First-principles data

Crystal	Space group	Functional	Result
orthorhombic BrMnO2Ra	Cmcm, #63	HSE	calculated band gap E_g 4.60 eV
tetragonal AuLa5Te4	I4/m, #87	r2SCAN+rVV10	unscreened Drude plasma energy 1.66 eV; lowest of the three principal unscreened plasma energies 1.12 eV; lowest-energy plasmon 10.65 eV; solar absorptance of an opaque sample 57 %; T_lum (film thickness 10 nm) 68 %; width of the hyperbolic region 0.00 eV
SrZrO2S	P4mm	r²SCAN	distance to the convex hull 103 meV atom⁻¹; cohesive energy per atom 6.35 eV per atom; ρ_calc 4.36 g cm⁻³
BaUNbO6	P-31c	r2SCAN+U	μ_0M_s 0.076 T
rhombohedral AgBiS2	R-3m, #166	r2SCAN shifted to the HSE06 gap + SOC	refractive index perpendicular to the c axis at 589 nm 4.95; index of refraction for c-polarized light (589 nm) 5.29
tetragonal Ca2P2Pt5	P4/mmm, #123	r²SCAN	elastic tensor component C11 205 GPa; elastic tensor component C12 92.7 GPa; elastic tensor component C13 126 GPa; elastic tensor component C33 241 GPa; elastic tensor component C44 75.4 GPa; elastic tensor component C66 33.3 GPa
cubic O12ScSr4Ti3	Im-3m, #229	r²SCAN	d ln M/d ln V 0.89; K 172 GPa
orthorhombic CuS3SrZr	Cmcm, #63	r²SCAN	net magnetization 0.08 μB per atom